Calculated properties

r²SCAN gives ThGeO4 (I4_1/a, #88) (T = 300 K) a lattice thermal conductivity (a) of 9.2 W/(m K), a lattice thermal conductivity (b) of 9.2 W/(m K) and a lattice thermal conductivity (c) of 7.6 W/(m K).
r²SCAN predicts that CuSnF6 (C2/c, #15) (T = 300 K) has a lattice thermal conductivity (a) of 2.8 W/(m K), a lattice thermal conductivity (b) of 2.6 W/(m K) and a lattice thermal conductivity (c) of 3.1 W/(m K).